Calculated properties

SiZrO4 [#65] by HSE06 => computed bandgap 3.1 eV [experiment: SiZrO4 (amorphous): band gap 6.0 eV]
Ti2NiZnO6 [#146] by PBE (remark: doubtful) => computed bandgap 1.4 eV